First-principles data

HSE06 run on cubic Y2O3 (Ia-3), Ni on Y's site, charge -2, spin 1/2, on the Y site with 6 O at a mean 2.28 Å, about C1 symmetry finished: total nickel spin population = 1.02 electrons, total oxygen spin population = 0.01 electrons, total yttrium spin population = -0.03 electrons